{"compound": "otherwise H-covered Si(110)", "system": "reaction SbH3(g) → SbH2* + H* (dissociative adsorption) at two bonded surface atoms (bare Si and bare Si), 1.25 nm² cell", "method": "r2SCAN+rVV10", "remark": "this method missed its lab check on barriers", "transition-state energy relative to the adsorbed state [eV]": 0.12, "apparent barrier referenced to separated reactants [eV]": -0.42, "reverse activation barrier Ea(rev) [eV]": 2.36}
{"compound": "amorphous SiO2 with 4.1 OH per nm²", "system": "etch step (*O)2SiF2 + HF(g) + H2O(g) → (*O)SiF3 + *OH + H2O(g) (HF breaking the Si-O back bond, with H2O as the proton's relay), at a site where one Si atom starts bonded to F at 1.58, F at 1.58, O at 1.59, O at 1.61 Å, 1.45 nm² cell", "method": "RPBE//r2SCAN+rVV10", "remark": "r2SCAN+rVV10 missed its lab check on barriers; one patch of a glass that a learned potential made; one site of one small amorphous model; the reference surface relaxed to a lower form; the surface is metastable, as it has a lower form", "ΔE‡ relative to the adsorbed state [eV]": 1.04, "energy of the TS referenced to the separated reactants [eV]": 0.39, "ETS − E_intermediate for the reverse step [eV]": 0.63}
{"compound": "otherwise H-covered Si(110)", "system": "reaction SiH4(g) → SiH3* + H* (dissociative adsorption) at two bonded surface atoms (bare Ge and bare Ge), 1.25 nm² cell", "method": "HSE06-D3(BJ)//r2SCAN+rVV10 with a CCSD(T) cluster correction", "remark": "r2SCAN+rVV10 missed its lab check on barriers", "transition-state energy relative to the adsorbed state [eV]": 0.82, "apparent barrier referenced to separated reactants [eV]": 0.49, "reverse activation barrier Ea(rev) [eV]": 2.31, "overall reaction barrier, maximum energy rise from any state to a subsequent state [eV]": 0.82}